Computed values

Within ωB97M-V/SMD//B3LYP-D4, the aqueous cleavage of the Si-C bond of SiF3-CH2Si(OH)3 (a cluster model of SiC or SiCO) by HF2⁻ (3 further explicit waters, etchant at 1 mol/L, associative path) (remark: this method missed its lab check; the change with temperature is unreliable) is found to have an overall free-energy barrier ΔG‡ (80 °C, largest climb from the reactants or any earlier minimum) of 105.6 kJ/mol and a lg(k/s⁻¹) per bond from Eyring theory at 80 °C and c(etchant) = 1 mol/L of -2.8. Si–N bond cleavage in the silicon nitride cluster model Si(NHSiH3)(OH)2-NHSiH3 by F⁻ with NH4⁺ in aqueous solution (with 3 extra water molecules treated explicitly, 1 mol L⁻¹ preassembled etchant, via an associative pathway) was studied in ωB97M-V/SMD//B3LYP-D4 (remark: this method missed its lab check; the change with temperature is unreliable; ωB97M-V's Si-N barriers are far below those from measured etch rates), where its overall free-energy barrier ΔG‡ (80 °C, largest climb from the reactants or any earlier minimum) equals 53.4 kJ/mol and its log10 k (Eyring, per bond, k in s⁻¹, 80 °C, 1 M preassociated etchant) equals 5.0. Within ωB97M-V/SMD//B3LYP-D4, Si–Ge bond oxidation in SiH2(GeH3)-GeH3 (SiGe model cluster) by aqueous HO2⁻ (with 6 extra water molecules treated explicitly, 1 mol L⁻¹ etchant, oxidation via a multistep mechanism) (remark: this method missed its lab check; the change with temperature is unreliable; ωB97M-V's barriers for Ge and SiGe are far above those from measured etch rates) is found to have an overall free-energy barrier ΔG‡ (80 °C, largest climb from the reactants or any earlier minimum) of 65.9 kJ/mol and a lg(k/s⁻¹) per bond from Eyring theory at 80 °C and c(etchant) = 1 mol/L of 3.1. the reaction Si(CH3)3-NHSiH3 + HF + HCl (aq, Si-N cleavage, SiCN cluster model) (with 3 extra waters treated explicitly, 1 mol L⁻¹ preassembled etchant, direct pathway involving no adduct) was studied in ωB97M-V/SMD//B3LYP-D4 (remark: this method missed its lab check; the change with temperature is unreliable; ωB97M-V's Si-N barriers are far below those from measured etch rates), where its overall free-energy barrier ΔG‡ (80 °C, largest climb from the reactants or any earlier minimum) equals 35.3 kJ/mol and its log10 k (Eyring, per bond, k in s⁻¹, 80 °C, 1 M preassociated etchant) equals 7.7. Within ωB97M-V/SMD//B3LYP-D4, Ge–O scission by OH⁻(aq) in the Ge(OH)3-OSiH3 cluster representing the oxide of SiGe (1 M etchant, 2 more waters treated explicitly, associative channel) (remark: this method missed its lab check; the change with temperature is unreliable) is found to have an overall free-energy barrier ΔG‡ (80 °C, largest climb from the reactants or any earlier minimum) of 35.4 kJ/mol and a lg(k/s⁻¹) per bond from Eyring theory at 80 °C and c(etchant) = 1 mol/L of 7.6. F⁻-mediated splitting of SiF3-N(CH3)2 (SiCN model cluster) at its Si–N bond under aqueous conditions (1 M etchant, 3 more waters treated explicitly, associative channel) was studied in ωB97M-V/SMD//B3LYP-D4 (remark: this method missed its lab check; the change with temperature is unreliable; rough, as its top isn't a saddle; ωB97M-V's Si-N barriers are far below those from measured etch rates), where its overall free-energy barrier ΔG‡ (80 °C, largest climb from the reactants or any earlier minimum) equals 49.6 kJ/mol and its lg(k/s⁻¹) per bond from Eyring theory at 80 °C and c(etchant) = 1 mol/L equals 5.5. Within ωB97M-V/SMD//B3LYP-D4, the cleavage of the Si–N bond by aqueous OH⁻ in the SiF3-NHCH3 cluster model of SiCN (1 M etchant, 3 more waters treated explicitly, associative channel) (remark: this method missed its lab check; the change with temperature is unreliable; ωB97M-V's Si-N barriers are far below those from measured etch rates) is found to have an overall free-energy barrier ΔG‡ (80 °C, largest climb from the reactants or any earlier minimum) of 47.5 kJ/mol and a lg(k/s⁻¹) per bond from Eyring theory at 80 °C and c(etchant) = 1 mol/L of 5.8. the cleavage of the In–N bond by aqueous OH⁻ in the InF2(H2O)-NHIn(OH)2(H2O) cluster model of InN (3 extra explicit H2O, [etchant] = 1 M, hydrolysis pathway) was studied in ωB97M-V/SMD//B3LYP-D4 (remark: this method missed its lab check; the change with temperature is unreliable; the metal has fewer neighbors than in many solids, so may react far more easily than its film; the metal may hold too few waters; ωB97M-V's barriers on metals are below measured ones; forms with a further bridge, which can be much lower, were left out), where its overall free-energy barrier ΔG‡ (80 °C, largest climb from the reactants or any earlier minimum) equals 63.6 kJ/mol and its lg(k/s⁻¹) per bond from Eyring theory at 80 °C and c(etchant) = 1 mol/L equals 3.5. Within ωB97M-V/SMD//B3LYP-D4, Si-N bond scission by aqueous HF in Si(NH2)3-NH2 (a model cluster for Si3N4) (1 M etchant, 6 more waters treated explicitly, associative channel) (remark: this method missed its lab check; the change with temperature is unreliable; ωB97M-V's Si-N barriers are far below those from measured etch rates) is found to have an overall free-energy barrier ΔG‡ (80 °C, largest climb from the reactants or any earlier minimum) of 26.1 kJ/mol and a lg(k/s⁻¹) per bond from Eyring theory at 80 °C and c(etchant) = 1 mol/L of 9.0. Within ωB97M-V/SMD//B3LYP-D4, the Si-N bond-breaking reaction in wet etching of silicon nitride by aqueous HF plus H3O⁺ (cluster model Si(NH2)3-NHSi(OH)3) (with 3 extra water molecules treated explicitly, 1 mol L⁻¹ preassembled etchant, via an associative pathway) (remark: this method missed its lab check; the change with temperature is unreliable; probably overstates the barrier, as another protonated group would leave first; ωB97M-V's Si-N barriers are far below those from measured etch rates) is found to have an overall free-energy barrier ΔG‡ (80 °C, largest climb from the reactants or any earlier minimum) of 57.9 kJ/mol and a log10 k (Eyring, per bond, k in s⁻¹, 80 °C, 1 M preassociated etchant) of 4.3. the aqueous cleavage of the Si-O bond of Si(C(CH3)3)(OH)2-OSiH3 (a cluster model of a low-k film or a silane's monolayer) by water (helped by H3PO4) (1 M etchant, 3 more waters treated explicitly, associative channel) was studied in ωB97M-V/SMD//B3LYP-D4 (remark: this method missed its lab check; the change with temperature is unreliable), where its overall free-energy barrier ΔG‡ (80 °C, largest climb from the reactants or any earlier minimum) equals 127.0 kJ/mol, its lg(k/s⁻¹) per bond from Eyring theory at 80 °C and c(etchant) = 1 mol/L equals -5.9, its overall free-energy barrier ΔG‡ (160 °C, largest climb from the reactants or any earlier minimum) equals 144.4 kJ/mol and its lg(k/s⁻¹) per bond from Eyring theory at 160 °C and c(etchant) = 1 mol/L equals -4.5. Within ωB97M-V/SMD//B3LYP-D4, solution-phase oxidation of the Ge-Ge linkage of Ge(GeH3)2(OH)-GeH3 (a molecular cluster representing germanium) by H2O2 together with F⁻ in water (3 additional explicit water molecules, 1 M preassociated etchant, stepwise oxidation) (remark: this method missed its lab check; the change with temperature is unreliable; ωB97M-V's barriers for Ge and SiGe are far above those from measured etch rates) is found to have an overall free-energy barrier ΔG‡ (80 °C, largest climb from the reactants or any earlier minimum) of 138.7 kJ/mol and a log10 k (Eyring, per bond, k in s⁻¹, 80 °C, 1 M preassociated etchant) of -7.6. aqueous Zr–N bond cleavage by H2O in ZrF3-NHZr(OH)3 (oxidized Zr nitride surface cluster) (microsolvated by 3 additional waters, hydrolysis in pure water) was studied in ωB97M-V/SMD//B3LYP-D4 (remark: this method missed its lab check; the change with temperature is unreliable; the metal has fewer neighbors than in many solids, so may react far more easily than its film; the metal may hold too few waters; ωB97M-V's barriers on metals are below measured ones; forms with a further bridge, which can be much lower, were left out), where its overall free-energy barrier ΔG‡ (80 °C, largest climb from the reactants or any earlier minimum) equals 58.1 kJ/mol, its log10 of the Eyring rate constant per bond (s⁻¹) in pure water at 80 °C equals 4.3, its overall free-energy barrier ΔG‡ (160 °C, largest climb from the reactants or any earlier minimum) equals 57.9 kJ/mol and its log10 of the Eyring rate constant per bond (s⁻¹) in pure water at 160 °C equals 6.0. the Ge–H oxidation reaction between the germanium model cluster GeH(GeH3)2-H and Cl2 in water (3 additional explicit water molecules, 1 M etchant, single-step oxidation) was studied in ωB97M-V/SMD//B3LYP-D4 (remark: this method missed its lab check; the change with temperature is unreliable; rough, as its top isn't a saddle; ωB97M-V's barriers for Ge and SiGe are far above those from measured etch rates), where its overall free-energy barrier ΔG‡ (80 °C, largest climb from the reactants or any earlier minimum) equals 32.5 kJ/mol and its lg(k/s⁻¹) per bond from Eyring theory at 80 °C and c(etchant) = 1 mol/L equals 8.1. the aqueous cleavage of the Si-C bond of Si(OH)3-CH3 (a cluster model of a low-k organosilicate) by OH⁻ (no further explicit waters, etchant at 1 mol/L, associative path) was studied in ωB97M-V/SMD//B3LYP-D4 (remark: this method missed its lab check; the change with temperature is unreliable; B3LYP-D4 and ωB97M-V disagree, so the saddle may be misplaced; with so few waters the barrier may be far off), where its overall free-energy barrier ΔG‡ (80 °C, largest climb from the reactants or any earlier minimum) equals 112.3 kJ/mol and its lg(k/s⁻¹) per bond from Eyring theory at 80 °C and c(etchant) = 1 mol/L equals -3.7. the aqueous cleavage of the Si-O bond of Si(OH)F2-OSiH3 (a cluster model of SiO2) by acid hydrolysis with H3O⁺ (4 further explicit waters, etchant at 1 mol/L, associative path) was studied in ωB97M-V/SMD//B3LYP-D4 (remark: this method missed its lab check; the change with temperature is unreliable; probably too high, as the hydronium must stay beside the bond), where its overall free-energy barrier ΔG‡ (80 °C, largest climb from the reactants or any earlier minimum) equals 72.6 kJ/mol, its lg(k/s⁻¹) per bond from Eyring theory at 80 °C and c(etchant) = 1 mol/L equals 2.1, its overall free-energy barrier ΔG‡ (160 °C, largest climb from the reactants or any earlier minimum) equals 88.6 kJ/mol and its lg(k/s⁻¹) per bond from Eyring theory at 160 °C and c(etchant) = 1 mol/L equals 2.3.